Simulation summary

TiAlN(100) slab in I-4m2, 4.2 Å slab / PBEsol / surface energy σ 1.29 J/m²
YSc4Ir5(101) slab in P4/mmm, 9.5 Å slab / LDA (remark: doubtful: it includes the strain energy of another functional's geometry) / surface energy σ 2.70 J/m²
NiCuAl(110) slab in I4mm, 8.2 Å slab / MACE-MPA-0 (machine-learned potential) / surface energy σ 1.40 J/m²
CoGe2 in I4/mcm, (101) surface, 5.6 Å film / PET-OMat-S (machine-learned potential) / surface energy σ 0.98 J/m²